rev-vdW-DF2 predicts that a (001) slab of ScZrGe (P4/nmm) (22.5-Å-thick slab) has a density of states within about 0.2 eV of the Fermi level of 0.731 states/eV per atom.
r2SCAN gives the (110) surface of CrMn2Al (P4/mmm) (6.0 Å film) (remark: doubtful) a density of states within about 0.2 eV of the Fermi level of 0.464 states/eV per atom, a spin polarisation near the Fermi level of -10.36 % and a largest spin moment on one atom of 3.124 μB.
mBEEF predicts that a (100) slab of Ba2SrAg (Pnma) (12.7-Å-thick slab) has a density of states within about 0.2 eV of the Fermi level of 1.272 states/eV per atom.
HSE12s gives BaSrPtGe (R3m) a density of states within about 0.2 eV of the Fermi level of 0.523 states/eV per atom and a mean Fermi velocity of 3.533 10⁵ m/s.
optPBE-vdW gives the (11-20) surface of InBi (P-6m2) (8.6 Å film) (remark: doubtful) a density of states within about 0.2 eV of the Fermi level of 0.547 states/eV per atom.
SCAN+rVV10 predicts that Co2NiCu3 (P3m1) has a density of states within about 0.2 eV of the Fermi level of 0.620 states/eV per atom, a spin polarisation near the Fermi level of -52.19 % and a largest spin moment on one atom of 1.926 μB.
HSE06 gives a (311) slab of beta-tungsten (3.6-Å-thick slab) a density of states within about 0.2 eV of the Fermi level of 0.776 states/eV per atom.
HSE06 gives a (101) slab of CaCu8As4 (I4/m) (7.1-Å-thick slab) a density of states within about 0.2 eV of the Fermi level of 0.296 states/eV per atom.
r2SCAN gives a (100) slab of RuPd2NiGe2 (P4_2/nmc) (7.3-Å-thick slab) a density of states within about 0.2 eV of the Fermi level of 0.535 states/eV per atom.
HSEsol predicts that the (100) surface of Pt2AgB (P21/m) (11.2 Å film) has a density of states within about 0.2 eV of the Fermi level of 0.243 states/eV per atom.
PBEsol predicts that the (11-20) surface of TiNb3C3 (R3m) (6.2 Å film) has a density of states within about 0.2 eV of the Fermi level of 0.725 states/eV per atom.
r²SCAN+SOC predicts that the (001) surface of ScZr2Bi (Cmcm) (8.5 Å film) has a density of states within about 0.2 eV of the Fermi level of 1.085 states/eV per atom.
r2SCAN gives Pd6Cu2Ge (P-62m) a density of states within about 0.2 eV of the Fermi level of 0.421 states/eV per atom.
PBEsol+SOC predicts that a (100) slab of ThCr2Si2-type NpFe2Ge2 (4.0-Å-thick slab) (remark: doubtful) has a density of states within about 0.2 eV of the Fermi level of 1.018 states/eV per atom, a largest spin moment on one atom of 0.727 μB and a largest orbital moment on one atom, in size of 0.455 μB.
r2SCAN gives a (100) slab of Y2ScAu (Imm2) (5.4-Å-thick slab) a density of states within about 0.2 eV of the Fermi level of 1.190 states/eV per atom.
rVV10 gives a (11-20) slab of titanium digermanide (P6_222) (10.6-Å-thick slab) a density of states within about 0.2 eV of the Fermi level of 0.656 states/eV per atom.
PBEsol predicts that a (11-20) slab of CaPtGa (P-6m2) (4.3-Å-thick slab) (remark: doubtful) has a density of states within about 0.2 eV of the Fermi level of 0.505 states/eV per atom.
LDA predicts that the (101) surface of CaLa4N4 (I4/m) (8.9 Å film) has a density of states within about 0.2 eV of the Fermi level of 0.669 states/eV per atom.
r2SCAN gives the (001) surface of NbNi2 (I4/mmm) (7.8 Å film) a density of states within about 0.2 eV of the Fermi level of 0.959 states/eV per atom.
HSE06 gives a (10-10) film of Ba2YS3 (about 14 Å thick (on the ordered crystal's own axes), with Pb for the outermost Ba) a density of states within about 0.2 eV of the Fermi level of 0.327 states/eV per atom.
r2SCAN predicts that the (001) surface of Hf5NbRu6 (Immm) (13.6 Å film) has a density of states within about 0.2 eV of the Fermi level of 0.513 states/eV per atom.
PBEsol predicts that a (100) slab of La3Pd (Pnma) (7.2-Å-thick slab) has a density of states within about 0.2 eV of the Fermi level of 1.290 states/eV per atom.
PBEsol predicts that a (100) slab of LaFeSi2 (Cmcm) (4.1-Å-thick slab) has a density of states within about 0.2 eV of the Fermi level of 0.912 states/eV per atom.
PBEsol predicts that a (010) slab of Sc5SeS5 (P-1) (10.9-Å-thick slab) has a density of states within about 0.2 eV of the Fermi level of 0.496 states/eV per atom.
optB88-vdW predicts that ZrPd2Al5 (I4/mmm) has a density of states within about 0.2 eV of the Fermi level of 0.198 states/eV per atom.
PBEsol gives the (110) surface of HfTiTaPd (P4mm) (11.4 Å film) a density of states within about 0.2 eV of the Fermi level of 1.175 states/eV per atom.
r²SCAN+rVV10 gives Mn3Ru2CoAs3 (Amm2) a density of states within about 0.2 eV of the Fermi level of 0.419 states/eV per atom, a spin polarisation near the Fermi level of -34.58 % and a largest spin moment on one atom of 3.898 μB.
PBEsol predicts that the (110) surface of ScRhCuAl (F-43m) (10.9 Å film) has a density of states within about 0.2 eV of the Fermi level of 0.606 states/eV per atom.
HSEsol gives the (110) surface of Mg2AuAg (Fm-3m) (6.9 Å film) (remark: doubtful) a density of states within about 0.2 eV of the Fermi level of 0.362 states/eV per atom.
HSE06 predicts that a (11-20) slab of Zr4SnC2Se (P-6m2) (5.1-Å-thick slab) has a density of states within about 0.2 eV of the Fermi level of 0.392 states/eV per atom.
PBEsol predicts that a (11-20) slab of SrHfSb2 (R-3m) (6.3-Å-thick slab) has a density of states within about 0.2 eV of the Fermi level of 0.942 states/eV per atom.
SG4 predicts that the (100) surface of Y2Cu2Ga (Cmmm) (8.1 Å film) has a density of states within about 0.2 eV of the Fermi level of 0.840 states/eV per atom.